First-principles data

| Compound | Case | Method | Remark | C_Q(¹¹⁵In) [MHz] | Quadrupolar asymmetry parameter η<sub>Q</sub> |
|---|---|---|---|---|---|
| amorphous indium-zinc oxide (2:1 In:Zn) | In atom (with a share of the trapped electrons; neighbours O at 2.12, 2.14, 2.21, 2.21 and 2.38 Å; nearest metal In at 2.81 Å; 4.39 Å from the defect) at interstitial H (charge -1; as a hydroxyl; nearest metals In at 2.4 Å, In at 2.5 Å, In at 2.6 Å, Zn at 2.6 Å and In at 2.9 Å) | r2SCAN meta-GGA | such values missed their lab check, which had only other elements; a learned potential made the glass; the structure isn't a minimum in HSE06; it may ionize in a larger cell; metals trap two of the electrons, and in HSE06 such forms are almost never as stable as charge +1; includes a lasting rearrangement of the glass | 122 | 0.15 |